DFT results

[transition-state theory on r2SCAN+rVV10] amorphous SiO2 with 4.1 OH per nm², MoOF4 adsorbed on a full inhibitor layer of (dimethylamino)trimethylsilane (bound by SiMe3(NMe2) + H* → SiC3H9* + C2H7N; 2.8 per nm²), less one molecule per cell,, 1.45 nm² cell, gas at 10 Pa (remark: not checked against measurements; one patch of a glass that a learned potential made; the slab has a lower form; with estimated vibrations): log10 of the equilibrium fractional coverage by the intact molecule at 400 °C, ignoring reactions = -6.9
[transition-state theory on r2SCAN+rVV10] W(110) (clean surface), methoxo(methyl)bis(methylcyclopentadienyl)hafnium adsorbed on a full inhibitor layer of 3-hexyne (bound by hexyne → C6H9* + ½ H2; 3.4 per nm²), surface cell area 1.48 nm², p = 10 Pa (remark: not checked against measurements; with estimated vibrations): log10 of the equilibrium fractional coverage by the intact molecule at 250 °C, ignoring reactions = -8.6